First-principles data

* MoSn<sub>3</sub>Te<sub>8</sub> (P3m1): mTASK spin polarisation near the Fermi level 20.21 %
* ZrSn<sub>2</sub>Te<sub>6</sub> (P-31c): MVS density of states within about 0.4 eV of the Fermi level 0.426 states/eV per atom